{"formula": "gas-phase reaction InMe2(OMe) → InMe2 + OMe", "xc": "PBE0-D3(BJ)", "In-O distance to the leaving ligand in the reactant [Å]": 2.006, "total Wiberg-Mayer bond order to the leaving ligand": 0.75, "relaxed force constant of the bond that breaks [N/m]": 267, "Bader charge on the leaving ligand in the reactant [e]": -0.69, "electronic dissociation energy to unrelaxed fragments [kJ/mol]": 343}
{"formula": "gas-phase reaction In(OiPr)3 → In(OiPr)2 + OiPr", "xc": "PBE0-D3(BJ)", "In-O distance to the leaving ligand in the reactant [Å]": 1.983, "total Wiberg-Mayer bond order to the leaving ligand": 0.78, "relaxed force constant of the bond that breaks [N/m]": 283, "Bader charge on the leaving ligand in the reactant [e]": -0.60, "electronic dissociation energy to unrelaxed fragments [kJ/mol]": 305}